the third transition state in the aqueous cleavage of the Si-N bond of Si(NH2)3-NHCH3 (a cluster model of SiCN) by OH⁻, 3 further explicit waters, etchant at 1 mol/L, associative path; at this point: Si-N breaks | B3LYP-D4/C-PCM | Si-N bond distance (bond to the leaving group): 3.047 Å | imaginary frequency (absolute value): 37 cm⁻¹
second transition state in the aqueous cleavage of the Si-N bond of SiF3-NHSiH3 (a cluster model of silicon nitride) by acetic acid, 3 further explicit waters, etchant at 1 mol/L, associative path; at this point: H transfer | B3LYP-D4/C-PCM | Si-N bond distance (bond to the leaving group): 1.713 Å | imaginary frequency (absolute value): 444 cm⁻¹
reactant complex of the gas-phase ligand exchange Cu(Me-amd) + SiH2Cl2 → CuCl + SiH2ClN(C(CH3)(NCH3))(CH3), singlet; Me-amd: N,N'-dimethylacetamidinate | ωB97X-D3(BJ) | Si–N distance (bond formed in the reaction): 3.53 Å | Mayer bond order for the silicon–nitrogen bond established in the course of the reaction: 0.06
intermediate in the aqueous cleavage of the Si-N bond of Si(OH)2-NH in the ring Si(OH)2NH(SiH2NH) (a cluster model of silicon nitride) by HF with H3O⁺, 3 further explicit waters, etchant at 1 mol/L, its parts already together, associative path; at this point: adduct | B3LYP-D4/C-PCM | Si-N bond distance (bond to the leaving group): 2.070 Å | new-bond length d(Si–F): 1.675 Å | angle between the newly formed bond and the leaving-group bond: 176 deg
gaseous Si(NMe2)3(NEtMe) | PBE0-D3(BJ) | r(Si-N) between the central atom and the ligand: 1.720 Å | intrinsic atomic orbital charge on the central Si: 1.48 e | atoms-in-molecules (AIM) charge of the central Si atom: 3.15 e
fifth intermediate in the aqueous cleavage of the Si-N bond of Si(NH2)F2-NH2 (a cluster model of silicon nitride) by H3PO4, 3 further explicit waters, etchant at 1 mol/L, associative path; at this point: adduct | B3LYP-D4/C-PCM | Si-N bond distance (bond to the leaving group): 1.916 Å
second transition state in the aqueous cleavage of the Si-N bond of Si(NH2)2F-N(SiH3)2 (a cluster model of silicon nitride) by acid hydrolysis with H3O⁺, 3 further explicit waters, etchant at 1 mol/L, associative path; at this point: H transfer | B3LYP-D4/C-PCM | Si-N bond distance (bond to the leaving group): 1.739 Å | imaginary frequency (absolute value): 461 cm⁻¹
second intermediate in the aqueous cleavage of the Si-N bond of Si(NHSiH3)2(NH2)-NHSiH3 (a cluster model of silicon nitride) by acid hydrolysis with H3O⁺, 3 further explicit waters, etchant at 1 mol/L, associative path; at this point: adduct | B3LYP-D4/C-PCM | Si-N bond distance (bond to the leaving group): 1.800 Å | new-bond length d(Si–O): 1.725 Å | angle between the newly formed bond and the leaving-group bond: 93 deg
intermediate 1 for Si-N cleavage of Si(NH2)3-NHSiH3 (Si3N4 cluster model) by H3PO4 in aqueous solution, 3 further explicit waters, etchant at 1 mol/L, associative path; at this point: adduct | B3LYP-D4/C-PCM | Si-N bond distance (bond to the leaving group): 1.743 Å | new-bond length d(Si–O): 1.801 Å | angle between the newly formed bond and the leaving-group bond: 89 deg
the intermediate in the aqueous cleavage of the Si-N bond of Si(OH)3-NHSiH3 (a cluster model of silicon nitride) by HF with acetic acid, 3 further explicit waters, etchant at 1 mol/L, its parts already together, associative path; at this point: adduct | B3LYP-D4/C-PCM | Si-N bond distance (bond to the leaving group): 1.960 Å | new-bond length d(Si–F): 1.724 Å | angle between the newly formed bond and the leaving-group bond: 179 deg
intermediate in the aqueous cleavage of the Si-N bond of Si(NH2)2(OH)-NHSiH3 (a cluster model of silicon nitride) by OH⁻, 1 further explicit water, etchant at 1 mol/L, associative path; at this point: adduct | B3LYP-D4/C-PCM | Si-N bond distance (bond to the leaving group): 1.761 Å
third intermediate in the aqueous cleavage of the Si-N bond of Si(NH2)F2-N(SiH3)2 (a cluster model of silicon nitride) by acid hydrolysis with H3O⁺, 3 further explicit waters, etchant at 1 mol/L, associative path; at this point: adduct | B3LYP-D4/C-PCM | Si-N bond distance (bond to the leaving group): 1.946 Å | new-bond length d(Si–O): 1.614 Å | angle between the newly formed bond and the leaving-group bond: 97 deg
first transition state in the aqueous cleavage of the Si-N bond of Si(NH2)(OH)2-NHSiH3 (a cluster model of silicon nitride) by HF with H3O⁺, 3 further explicit waters, etchant at 1 mol/L, its parts already together, associative path; at this point: Si-F forms | B3LYP-D4/C-PCM | Si-N bond distance (bond to the leaving group): 1.690 Å | imaginary frequency (absolute value): 103 cm⁻¹ | internuclear distance of the nascent Si–F bond: 2.558 Å | angle between the forming bond and the leaving-group bond: 80 deg
third activated complex formed as the HF2⁻ ion breaks the Si–N bond of Si(NH2)2(OH)-N(SiH3)2 (a cluster mimicking silicon nitride) in aqueous solution, 3 further explicit waters, etchant at 1 mol/L, associative path; at this point: H transfer | B3LYP-D4/C-PCM | Si-N bond distance (bond to the leaving group): 1.848 Å | imaginary frequency (absolute value): 354 cm⁻¹
gas-phase reaction Si(CH3)3(N(CH3)2) + cyclo[OSiH2OSiH2OSiH2OSiH2] → Si(CH3)3(OSiH2OSiH2OSiH2OSiH2N(CH3)2), second reactant: a molecular model of a siloxane ring of four Si; surface modeled: silica | ωB97X-D3(BJ) | Si–N distance in the product (broken bond): 4.72 Å | Mayer bond order of the broken Si-N bond in the product: 0.00 | d(Si–O) of the new bond in the product: 1.66 Å | Mayer bond order of the new Si-O bond in the product: 1.02 | d(Si–N) of the new bond in the product: 1.70 Å | Mayer bond order of the new Si-N bond in the product: 1.21
third intermediate in the aqueous cleavage of the Si-N bond of Si(NHSiH3)(NH2)2-NHSiH3 (a cluster model of silicon nitride) by acid hydrolysis with H3O⁺, 3 further explicit waters, etchant at 1 mol/L, associative path; at this point: adduct | B3LYP-D4/C-PCM | Si-N bond distance (bond to the leaving group): 1.788 Å | new-bond length d(Si–O): 1.757 Å | angle between the newly formed bond and the leaving-group bond: 89 deg
the gas-phase protolysis SiHCl3 + N2H4 → SiCl3NHNH2 + H2 | ωB97X-D3(BJ) | newly formed Si–N bond distance in product 1: 1.68 Å | Mayer bond order (MBO) of the newly formed Si–N bond in the first product: 1.37 | Hirshfeld atomic charge of silicon in product 1: 0.37 e | d(H–H) of the new bond in the second product: 0.76 Å | Mayer bond order between the two newly bonded H atoms of the second product: 1.00
the gas-phase reaction Si(CH3)3(N(CH3)2) + SiF(OSiH3)3 → SiF(CH3)3 + Si(OSiH3)3(N(CH3)2), second reactant: a molecular model of a fluoride; surface modeled: silica | ωB97X-D3(BJ) | length of the reacting Si–N bond in the first reactant: 1.74 Å | MBO of the reacting Si–N bond in reactant 1: 1.07 | Si Hirshfeld charge (first reactant): 0.41 e | d(Si–F) of the reacting bond in the second reactant: 1.58 Å | Mayer bond order in reactant 2 of the Si–F bond involved in the reaction: 1.22 | Hirshfeld charge of the reacting Si atom in the second reactant: 0.63 e
second transition state for cleavage of the Si-N bond in the silicon nitride cluster model SiF3-N(SiH3)2 by aqueous H2F3⁻, 3 further explicit waters, etchant at 1 mol/L, associative path; at this point: Si-F forms and H transfer | B3LYP-D4/C-PCM | Si-N bond distance (bond to the leaving group): 1.762 Å | imaginary frequency (absolute value): 117 cm⁻¹ | internuclear distance of the nascent Si–F bond: 2.325 Å | angle between the forming bond and the leaving-group bond: 179 deg
gas-phase ligand exchange Si(CH3)3(N(CH3)2) + SiH2Cl2 → SiCl(CH3)3 + SiH2ClN(CH3)2 | ωB97X-D3(BJ) | length of the reacting Si–N bond in the first reactant: 1.74 Å | MBO of the reacting Si–N bond in reactant 1: 1.07 | Si Hirshfeld charge (first reactant): 0.41 e | d(Si–Cl) of the reacting bond in the second reactant: 2.04 Å | Mayer bond order in reactant 2 of the Si–Cl bond involved in the reaction: 1.18 | net atomic charge of Si in the second reactant from Hirshfeld analysis: 0.35 e
second intermediate in the aqueous cleavage of the Si-N bond of Si(NHSiH3)(OSiH3)(OH)-NHSiH3 (a cluster model of silicon oxynitride) by water (helped by H3PO4), 3 further explicit waters, etchant at 1 mol/L, associative path; at this point: adduct | B3LYP-D4/C-PCM | Si-N bond distance (bond to the leaving group): 2.068 Å
the first transition state in the aqueous cleavage of the Si-N bond of Si(NHSiH3)2F-NHSiH3 (a cluster model of silicon nitride) by HF with H3PO4, 3 further explicit waters, etchant at 1 mol/L, its parts already together, associative path; at this point: Si-F forms and H transfer | B3LYP-D4/C-PCM | Si-N bond distance (bond to the leaving group): 1.817 Å | imaginary frequency (absolute value): 75 cm⁻¹ | internuclear distance of the nascent Si–F bond: 2.688 Å | angle between the forming bond and the leaving-group bond: 78 deg
first transition structure for hydrolytic scission of the Si-N bond of Si(NH2)3-NHCH3, a molecular model of SiCN, in water, 3 further explicit waters, in pure water, associative path; at this point: Si-O forms | B3LYP-D4/C-PCM | Si-N bond distance (bond to the leaving group): 1.874 Å | imaginary frequency (absolute value): 121 cm⁻¹ | internuclear distance of the nascent Si–O bond: 2.563 Å | angle between the forming bond and the leaving-group bond: 72 deg
the fifth transition state in the aqueous cleavage of the Si-N bond of Si(NH2)2F-NHSiH3 (a cluster model of silicon nitride) by H2O2 (keeping its O-O bond), 3 further explicit waters, etchant at 1 mol/L, associative path; at this point: Si-O forms | B3LYP-D4/C-PCM | Si-N bond distance (bond to the leaving group): 1.721 Å | imaginary frequency (absolute value): 81 cm⁻¹ | internuclear distance of the nascent Si–O bond: 3.065 Å | angle between the forming bond and the leaving-group bond: 178 deg